Calculated properties

Q: What does DFT (PBEsol) give for ordered In0.25Ga0.5Al0.25Sb (space group I-4)?
A: The calculated band gap is 0.3 eV.